Computed values

With PBEsol, we obtain for AlNi2Sc (space group #123) an elastic constant C13 of 128.9 GPa, an elastic constant C33 of 184.6 GPa, an elastic constant C44 of 71.84 GPa, a Drude plasma energy (mean over directions) of 5.684 eV, a Drude plasma energy (in the basal plane) of 5.508 eV and a Drude plasma energy (along c) of 6.023 eV.
With PBEsol, we obtain for MoRu2Si (space group #123) an elastic constant C13 of 229.9 GPa, an elastic constant C33 of 424.7 GPa, an elastic constant C44 of 163.5 GPa, a Drude plasma energy (mean over directions) of 6.329 eV, a Drude plasma energy (in the basal plane) of 7.066 eV and a Drude plasma energy (along c) of 4.504 eV.
With PBEsol, we obtain for Cu2HgI4 (space group P-42m) an elastic constant C13 of 18.02 GPa, an elastic constant C33 of 28.53 GPa, an elastic constant C44 of 12.93 GPa, a Poisson's ratio (Hill average) of 0.308, a longitudinal speed of sound in a polycrystal of 2.435 km/s and a transverse speed of sound in a polycrystal of 1.283 km/s.
Calculations on MgNbRh2 (space group #123) with PBEsol yield an elastic constant C13 of 132.7 GPa, an elastic constant C33 of 173.1 GPa, an elastic constant C44 of 80.41 GPa, a Drude plasma energy (mean over directions) of 5.384 eV, a Drude plasma energy (in the basal plane) of 4.787 eV and a Drude plasma energy (along c) of 6.413 eV.